Computed values

With r2SCAN+rVV10, we obtain for the etch step (*O)3SiF + H2O(g) + H2O(g) → (*O)2SiF(OH) + *OH + H2O(g) (H2O breaking the Si-O back bond, with a second H2O as the proton's relay) on α-cristobalite SiO2(101) with 4.9 single silanols per nm² (1.63 nm² cell) a lower bound on the wavenumber of the unstable (imaginary) mode at the TS of 209 cm-1.